(001)-oriented SrMoO3/P4mm-KNbO3/SrMoO3 heterostructure with SrO-terminated electrodes under short-circuit boundary conditions, 17 cation planes thick, ending in NbO2, cubic perovskite SrMoO3 strained to fit the film, abrupt single-domain model, at the interface that the polarization points toward by r2SCAN+rVV10 (remark: not checked against measurements) → areal density of contacts from the film's Nb to the electrode's Sr 25.4 per nm², shortest length of contacts from the film's Nb to the electrode's Sr 3.47 Å, mean length of contacts from the film's Nb to the electrode's Sr 3.47 Å, areal density of contacts from the film's K to the electrode's Sr 6.3 per nm², shortest length of contacts from the film's K to the electrode's Sr 4.05 Å, mean length of contacts from the film's K to the electrode's Sr 4.05 Å